First-principles data

HfO2 (Pca2_1), tantalum–yttrium defect pair (Ta(Hf)–Y(Hf)), charge -1, spin 1/2, about C1 symmetry, nucleus: Hf with 7 O at 2.04 to 2.23 Å, 3.45 Å from the atom with the most spin by HSE06 hybrid DFT (remark: hardly checked against measurements for such a metal; the electron may be partly the host's own; the isotropic part lacks core polarization) → ¹⁷⁷Hf Fermi contact hyperfine interaction 15.4 MHz, ¹⁷⁷Hf anisotropic hyperfine parameter b (A∥ = a + 2b) -0.33 MHz